First-principles data

A Mo substitutional on Al (Mo_Al) in rhombohedral perovskite AlLaO3 was studied in DD-RSH-CAM, where its shortest Mo–O separation, defect charge +3 equals 1.87 Å, its displacement of Mo from the lattice site in charge state +3 equals 0.00 Å, its shortest Mo–O separation, defect charge +2 equals 1.87 Å, its displacement of Mo from the lattice site in charge state +2 equals 0.00 Å, its shortest Mo–O separation, defect charge +1 equals 1.96 Å and its displacement of Mo from the lattice site in charge state +1 equals 0.00 Å. A Mo substitutional on Ti (Mo_Ti) in anatase (TiO2) was studied in DFT-HSE06, where its shortest Mo–O separation, defect charge +2 equals 1.87 Å, its displacement of Mo from the lattice site in charge state +2 equals 0.00 Å, its shortest Mo–O separation, defect charge +1 equals 1.83 Å and its displacement of Mo from the lattice site in charge state +1 equals 0.09 Å.